When TiTl2O3(100) surface in Pnma, No. 62 (12.6 Å film) is calculated with r²SCAN, the electron affinity is 2.51 eV. When a neutral H interstitial in Ba2Sr2Pd in P4/mmm (30-atom cell) is calculated with BEEF-vdW, the density of states within about 0.4 eV of the Fermi level is 0.824 states/eV per atom.